Simulation summary

Calculations on CaSb in P63/mmc (+4.5% biaxial strain in the (0001) plane) with r2SCAN yield a lattice parameter along the a axis of 5.007 Å.
With r2SCAN, we obtain for K6Na6BiSb3 in Cm, No. 8 a lattice parameter along the a axis of 23.47 Å, a b of 5.574 Å, a c-axis length of 9.655 Å, a density of 2.732 g cm⁻³, a ⟨dNN⟩ of 3.347 Å and a lattice angle β of the conventional cell of 114.3 deg.
Calculations on CO2 in Pnma, No. 62 with HSE06+D3 yield a lattice parameter along the a axis of 9.186 Å, a c-axis length of 3.779 Å, a density of 1.591 g cm⁻³ and a ⟨dNN⟩ of 1.162 Å. In the lab, CO2 (solid, Pa-3) shows a density of 1.53 g/cm³ (solid).
With r2SCAN, we obtain for Pb2TiSnO6 in Fm-3m, No. 225 a lattice parameter along the a axis of 8.021 Å, a density of 8.713 g cm⁻³ and a ⟨dNN⟩ of 2.145 Å.
With r2SCAN, we obtain for LiMgCu12Al2 in Imm2, No. 44 a lattice parameter along the a axis of 5.166 Å, a b of 8.452 Å, a c-axis length of 8.911 Å, a density of 7.236 g cm⁻³, a ⟨dNN⟩ of 2.543 Å and a shortest Li–neighbor distance in the first coordination shell of 2.541 Å.
With r2SCAN, we obtain for CoNiAl12 in P-1 a lattice parameter along the a axis of 5.321 Å, a b of 5.476 Å, a c-axis length of 8.128 Å, a density of 3.483 g cm⁻³, a ⟨dNN⟩ of 2.531 Å and a shortest Al–neighbor distance in the first coordination shell of 2.446 Å.
Calculations on Ba2IrAu in R3m, No. 160 (-1.2% (0001) biaxial strain) with r2SCAN yield a lattice parameter along the a axis of 4.541 Å, a c-axis length of 25.59 Å, a density of 7.236 g cm⁻³, a ⟨dNN⟩ of 2.981 Å, a shortest Au–neighbor distance in the first coordination shell of 2.622 Å and a longest Au bond length in the first coordination shell of 2.622 Å.
Calculations on Ag2MnSiS4 in I-42m, No. 121 (FM configuration) with PBEsol yield a lattice parameter along the a axis of 5.367 Å, a c-axis length of 11.39 Å, a density of 4.323 g cm⁻³ and a ⟨dNN⟩ of 2.263 Å.
Calculations on BaLaTi2O6 in P4/mmm (at 15 GPa) with r2SCAN yield a lattice parameter along the a axis of 3.883 Å, a c-axis length of 7.734 Å, a density of 6.664 g cm⁻³, a ⟨dNN⟩ of 2.089 Å, a shortest Ti–neighbor distance in the first coordination shell of 1.921 Å and a longest Ti bond length in the first coordination shell of 1.946 Å.
Calculations on Al2W2O7 in C2/m, No. 12 (under 2.5 GPa pressure) with r2SCAN yield a lattice parameter along the a axis of 6.951 Å, a b of 7.060 Å, a c-axis length of 5.011 Å, a density of 7.400 g cm⁻³, a ⟨dNN⟩ of 1.787 Å and a shortest Al–neighbor distance in the first coordination shell of 1.732 Å.
With PBEsol, we obtain for VCu8 in I4/mmm (remark: not the ground state) a lattice parameter along the a axis of 7.613 Å, a c-axis length of 3.626 Å, a density of 8.839 g cm⁻³, a ⟨dNN⟩ of 2.523 Å, a shortest Cu–neighbor distance in the first coordination shell of 2.514 Å and a longest Cu bond length in the first coordination shell of 2.563 Å.
With r2SCAN, we obtain for TaRhNi4 in F-43m, No. 216 (+1% (111) biaxial strain) a lattice parameter along the a axis of 6.613 Å, a density of 11.91 g cm⁻³, a ⟨dNN⟩ of 2.450 Å, a shortest Ta–neighbor distance in the first coordination shell of 2.727 Å, a longest Ta bond length in the first coordination shell of 2.879 Å and a strain component in the direction normal to (111) of -0.811 %.